Calculated properties

Within GGA-PBEsol, Se substituting for As in Ag3As (space group P63cm) (1 in 6) is found to have a substitutional energy of -0.01 eV.
A Sb atom occupying a Te lattice site (Sb_{Te}) (site 2 of 2) in Mg4S3Te (space group Pm, #6) (1/4 substitution) was studied in r2SCAN meta-GGA, where its substitutional energy equals 2.31 eV.
A Sb atom occupying a Se lattice site (Sb_{Se}) (next to 3 Mo) in WMo3S4Se4 (space group R3m, #160) (1/8 substitution) was studied in r²SCAN+D3(BJ), where its substitutional energy equals 2.10 eV.
Within PET-MAD-S 1.6 (machine-learned potential), Ga substituting for Al (site 4 of 5) in WMoAl10 (space group P312) (1 in 30) is found to have a substitutional energy of 0.41 eV.
A Ge atom occupying a Ga lattice site (Ge_{Ga}) in Ga2Al2SiO8 (space group C2/m, #12) (1/4 substitution) was studied in r2SCAN meta-GGA (remark: doubtful: it includes the strain energy of another functional's geometry), where its substitutional energy equals 3.39 eV.
Within GGA-PBEsol, a Pb atom occupying an Al lattice site (Pb_{Al}) (site 2 of 2) in AlScN2 (space group C2/m, #12) (1/6 substitution) (remark: doubtful: it includes the strain energy of another functional's geometry) is found to have a substitutional energy of 6.28 eV.
Within GGA-PBE, Zr substituting for Ti in Hf3TiN4 (space group Pm-3m) (1 in 4) (remark: doubtful: it includes the strain energy of another functional's geometry) is found to have a substitutional energy of -0.11 eV.
Within PET-OMat-S (machine-learned potential), a P atom occupying a Si lattice site (P_{Si}) (next to 4 Si) in SnSi3 (space group R3m, #160) (1/21 substitution) is found to have a substitutional energy of 0.39 eV.
Within PET-MAD-S 1.6 (machine-learned potential), Cu substituting for Mg (6-fold site) in alpha-Mg3Bi2 (space group P-3m1) (1 in 18) is found to have a substitutional energy of 2.08 eV.
Within PET-OMat-S (machine-learned potential), Na substituting for Sr in PbSrTi2O6 (space group P4mm) (1 in 4) is found to have a substitutional energy of 3.63 eV.
A Rb substitutional on K in cubic BiKF6 (space group Ia-3) (substituted fraction x = 1/4) was studied in PBEsol+D3(BJ) (remark: doubtful: it includes the strain energy of another functional's geometry), where its substitutional energy equals -0.03 eV.
A S atom occupying a Se lattice site (S_{Se}) (site 1 of 2) in 3R-indium monoselenide (1/14 substitution) was studied in PBEsol+D3(BJ) (remark: doubtful: it includes the strain energy of another functional's geometry), where its substitutional energy equals -0.33 eV.
Within GGA-PBEsol, a Pd atom occupying a Co lattice site (Pd_{Co}) in nickel cobalt sulfide (NiCo2S4) (space group I41/amd, #141) (1/8 substitution) is found to have a substitutional energy of 0.80 eV.
Within SevenNet-0 (machine-learned potential), a N atom occupying an O lattice site (N_{O}) (site 2 of 3) in thortveitite-type cadmium pyroarsenate (1/21 substitution) is found to have a substitutional energy of 4.01 eV.
Within r2SCAN meta-GGA, an As atom occupying a Se lattice site (As_{Se}) in Cd2SeTe (space group R3m, #160) (1/7 substitution) (remark: doubtful: it includes the strain energy of another functional's geometry) is found to have a substitutional energy of 1.96 eV.
Within DFT-LDA, a Zn atom occupying a Ga lattice site (Zn_{Ga}) in gallium phosphide (GaP) (space group R3m, #160) (+1.6% (111) epitaxial strain, dopant fraction 1/16) is found to have a substitutional energy of 0.82 eV.
Within BLYP, Ga substituting for Sn in PbSnSe2 (space group R-3m) (1 in 7) (remark: doubtful: it includes the strain energy of another functional's geometry) is found to have a substitutional energy of -0.10 eV.
A Bi atom occupying a Se lattice site (Bi_{Se}) (site 1 of 2) in 4H(b)-tantalum diselenide (1/24 substitution) was studied in PBE+D3(BJ), where its substitutional energy equals 1.70 eV.
A Sn atom occupying an Al lattice site (Sn_{Al}) (next to 2 Ir and 6 Rh) in Al3Rh2Ir (space group C2/m, #12) (1/12 substitution) was studied in TPSS (remark: doubtful: it includes the strain energy of another functional's geometry), where its substitutional energy equals 2.25 eV.
A Ge atom occupying an Al lattice site (Ge_{Al}) (site 3 of 4) in Al4TaTi (space group Amm2, #38) (1/24 substitution) was studied in r2SCAN meta-GGA (remark: doubtful: it includes the strain energy of another functional's geometry), where its substitutional energy equals 0.61 eV.
Al substituting for Ge (site 2 of 3) in Ge3Si5 (space group R3m) (1 in 12) was studied in GGA-PBEsol, where its substitutional energy equals 0.76 eV.
Within GGA-PBE, Sb substituting for S in TaMoS2Se2 (space group P-6m2) (under -3% of biaxial strain in the (0001) plane (on the ordered crystal's own axes), 1 in 8) (remark: doubtful: it includes the strain energy of another functional's geometry) is found to have a substitutional energy of 2.17 eV.
Within GGA-PBE, a Se atom occupying a P lattice site (Se_{P}) in Al2AsP (space group P-4m2, #115) (1/8 substitution) (remark: doubtful) is found to have a substitutional energy of 0.74 eV.
Within r2SCAN meta-GGA, a Fe atom occupying a Ga lattice site (Fe_{Ga}) (site 1 of 2) in AlGa2As3 (space group P3m1, #156) (1/8 substitution) is found to have a substitutional energy of 1.70 eV.